K$_{3}$CaCe$_{2}$O$_{6}$ (space group C2/m) by DFT-HSE06 → computed least direct gap 0.52 eV
Co3RhS6 (space group R-3) by DFT-HSE06 → computed least direct gap 0.40 eV, computed band gap with spin-orbit coupling 0.39 eV, computed least direct gap with spin-orbit coupling 0.39 eV
strontium indium sulfide (space group Cmcm) by DFT-HSE06 → computed least direct gap 1.86 eV, computed band gap with spin-orbit coupling 1.75 eV
C$_{26}$H$_{38}$Ge$_{2}$N$_{4}$ (space group P-1) by DFT-HSE06 → computed least direct gap 3.43 eV, computed band gap with spin-orbit coupling 3.07 eV
ordered Mg$_{0.5}$Zn$_{0.5}$Te (space group Cm) by DFT-HSE06 → computed least direct gap 2.53 eV, computed band gap with spin-orbit coupling 2.24 eV, computed least direct gap with spin-orbit coupling 2.24 eV
LiSiBS$_{4}$ (space group I-4) by DFT-HSE06 → computed least direct gap 4.06 eV, computed band gap with spin-orbit coupling 4.05 eV
NaAg2Be2F7 (space group R32) by DFT-HSE06 → computed least direct gap 4.41 eV, computed band gap with spin-orbit coupling 4.16 eV
dugganite-type Pb$_{3}$Zn$_{3}$V$_{2}$TeO$_{14}$ by GW (G₀W₀@r2SCAN) → computed least direct gap 5.21 eV, quasiparticle weight at valence top 0.77, quasiparticle weight at conduction bottom 0.83, computed band gap with spin-orbit coupling 4.58 eV, computed least direct gap with spin-orbit coupling 5.01 eV [experiment: band gap 3.68 eV (trigonal)]